DFT results

At the DFT-r2SCAN level, a Ga atom (neighbours O at 1.82, 1.83, 1.84 and 1.88 Å; nearest metal Zn at 2.99 Å; 4.72 Å from the defect) at an O vacancy (charge +1; the missing O was bonded to 3 Ga; nearest metals Ga at 1.8 Å, Ga at 2.0 Å, Ga at 2.1 Å, Zn at 3.3 Å and Zn at 3.6 Å) in amorphous ternary oxide containing gallium and zinc in a mole ratio of 1 to 1 (remark: not checked against measurements; a learned potential made the glass; this method's Ga and In couplings were 30 to 70% too small in two measured radicals; the isotropic part lacks core polarization; this form is never the stable one in HSE06) shows a ⁶⁹Ga Fermi-contact hyperfine constant of 69.3 MHz, a ⁶⁹Ga principal hyperfine coupling (smallest in magnitude) of 66.7 MHz, a principal ⁶⁹Ga hyperfine coupling constant of intermediate magnitude of 66.9 MHz and a principal value of A(⁶⁹Ga) with the largest magnitude of 74.3 MHz.
At the scalar-relativistic LDA level, an isolated neutral He–Mo atom pair (most stable electronic state found within the spin-unrestricted approach) (remark: unlike r2SCAN's) shows an excess of α over β electrons at an interatomic distance of 0.4 Å of 2, an excess of α over β electrons at an interatomic distance of 0.7 Å of 0.00, an excess of α over β electrons at an interatomic distance of 0.8 Å of 0.00, an excess of α over β electrons at an interatomic distance of 0.9 Å of 2, an excess of α over β electrons at an interatomic distance of 1.4 Å of 4 and an excess of α over β electrons at an interatomic distance of 1.5 Å of 4.